First-principles data

According to HSE06 hybrid DFT, Fe_{Si} in β-Si3N4 (charge 0, spin 2, about Cs symmetry, nucleus: N with 2 Si at 1.70 to 1.71 Å and 1 Fe at 1.86 Å, 1.86 Å from the atom with the most spin, mean of 2 alike) (remark: the ground state is unsure) has a ¹⁴N HFC principal value A_ii (lowest in magnitude) of 3.87 MHz, a principal component of A(¹⁴N) with the second-largest magnitude of 4.98 MHz, a ¹⁴N HFC tensor principal value of greatest magnitude of 8.75 MHz and a core contribution to A_iso(¹⁴N) of -1.51 MHz.